First-principles data

| crystal | theory | remark | result |
|---|---|---|---|
| amorphous B56Al18Mg18Si8 oxide | r2SCAN with HSE06's shift | a learned potential made the glass | computed Tauc bandgap Eg 6.904 eV; real part of the refractive index at 633 nm 1.556 |
| a-Si0.51Ca0.39B0.1O1.174N0.258 | r2SCAN with HSE06's shift | a learned potential made the glass | computed Tauc bandgap Eg 5.757 eV; real part of the refractive index at 633 nm 1.691 |
| amorphous Si38Ge23Se39 | r2SCAN with HSE06's shift | a learned potential made the glass; this method failed a lab check: Tauc gap, between like materials | computed Tauc bandgap Eg 1.314 eV |
| a-Ge39As24Se37 | r2SCAN with HSE06's shift | a learned potential made the glass; this method failed a lab check: Tauc gap, between like materials | computed Tauc bandgap Eg 0.661 eV |
| a-Sb60S40 | r2SCAN with HSE06's shift | a learned potential made the glass; this method failed a lab check: Tauc gap, between like materials | computed Tauc bandgap Eg 0.645 eV |
| a-Si15Sb48Te37 | r2SCAN with HSE06's shift | a learned potential made the glass; this method failed a lab check: Tauc gap, between like materials | computed Tauc bandgap Eg 0.517 eV |
| amorphous Al61Si21Ti18 oxide | r2SCAN with HSE06's shift | a learned potential made the glass | computed Tauc bandgap Eg 4.381 eV; real part of the refractive index at 633 nm 1.751 |
| Hf-La-Zr-Al-O-N glass (cation ratio Hf:La:Zr:Al = 49:21:17:13, N/(N+O) = 0.06) | r2SCAN with HSE06's shift | a learned potential made the glass | computed Tauc bandgap Eg 4.444 eV; real part of the refractive index at 633 nm 2.089 |
| amorphous 90.7HfO2·5.5La2O3·3.8Sc2O3 | r2SCAN with HSE06's shift | a learned potential made the glass | computed Tauc bandgap Eg 5.501 eV; real part of the refractive index at 633 nm 2.082 |
| a-Si0.69Al0.31O1.411N0.289 | r2SCAN with HSE06's shift | a learned potential made the glass | computed Tauc bandgap Eg 5.890 eV; real part of the refractive index at 633 nm 1.616 |
| a-Ge25Sb40Te35 | r2SCAN with HSE06's shift | a learned potential made the glass; this method failed a lab check: Tauc gap, between like materials | computed Tauc bandgap Eg 0.268 eV |
| a-Si23As26Te51 | r2SCAN with HSE06's shift | a learned potential made the glass; this method failed a lab check: Tauc gap, between like materials | computed Tauc bandgap Eg 0.943 eV |